Computed values

- BiO$_{2}$(001) surface (C2/c), 6.6 Å film: vdW-DF2 work function 5.69 eV
- V$_{3}$B$_{2}$ (P4/mbm), substitutional silver on the vanadium site (Ag$_\text{V}$) (6-fold site), 1 in 18: r²SCAN lattice constant a 5.717 Å, lattice constant c 3.043 Å, mean distance from the doped site to its 6 nearest neighbours 2.369 Å, change in volume per atom 1.800 %
- Mg$_{3}$Zn$_{3}$S$_{2}$Te$_{4}$ (P1), substitutional copper on the magnesium site (Cu$_\text{Mg}$) (next to 2 S and 2 Te), 1 in 9: HLE16 net spin moment of the cell 0.989 μB, largest spin moment on one atom 0.229 μB
- Sc$_{2}$BiSe (R$\bar{3}$m): r²SCAN+D3(BJ) (remark: doubtful: it includes the strain energy of another functional's geometry) energy of formation -1.34 eV per atom
- Hf3ZrS7Se (Pm), V substituting for Hf (site 2 of 3), 1 in 6: r²SCAN+rVV10 substitution energy 3.01 eV
- marcasite-type RuN$_{2}$(001) surface, 6.7 Å film: r²SCAN calculated band gap 0.00 eV
- Lu$_{2}$BiO$_{2}$(101) surface (I4/mmm), 7.2 Å film: r²SCAN mean distance to the nearest neighbour 2.333 Å, distance between the film's outermost nuclei 5.799 Å, shortest distance between two atoms 2.058 Å
- Nb$_{3}$WSe$_{8}$ (Cm), 2D sheet, 2 layers: rVV10 cleavage energy 0.51 J/m²
- chalcopyrite ZnSnP$_{2}$ (I$\bar{4}$2d), substitutional iron on the tin site (Fe$_\text{Sn}$), 1 in 8: PBEsol (remark: doubtful: the moment doesn't fit the electron count, so bands are partly filled on this k-mesh) net spin moment of the cell 1.777 μB, largest spin moment on one atom 1.424 μB
- Ba$_{4}$SrGaAl$_{5}$ (P$\bar{6}$m2), neutral aluminum monovacancy (V$_\text{Al}$) (3-fold site), 33-atom cell, from the pure elements: r²SCAN+D4 defect formation energy 1.10 eV
- Y5Si3 (P63/mcm), Na substituting for Si, 1 in 12: r²SCAN+SOC (remark: doubtful: it includes the strain energy of another functional's geometry) substitution energy 3.95 eV
- Ca$_{2}$Pt$_{4}$GaSi$_{3}$ (C222), substitutional arsenic on the silicon site (As$_\text{Si}$) (5-fold site), 1 in 9: SevenNet-l3i5 (machine-learned potential) substitution energy 0.43 eV
- HfMn$_{4}$Ga (F$\bar{4}$3m), substitutional lithium on the gallium site (Li$_\text{Ga}$), 1 in 4: r²SCAN (remark: doubtful: the cells may be in different spin or electronic states, so their differences needn't come from the stated change) lattice constant a 7.172 Å, mean distance from the doped site to its 16 nearest neighbours 3.047 Å, change in volume per atom 17.41 %
- MgPd$_{5}$Ag$_{4}$(101) surface (P4/mmm), 12.3 Å film: HSE06 density of states within about 0.2 eV of the Fermi level 0.182 states/eV per atom
- RbGaPH(11$\bar{2}$0) surface (P3m1), 5.9 Å film: HISS electron affinity 1.87 eV
- CoCrFeO$_{4}$ (Imma), neutral interstitial oxygen (O$_\text{i}$), 28-atom cell, from the pure elements: r²SCAN (remark: not the ground state) defect formation energy 2.20 eV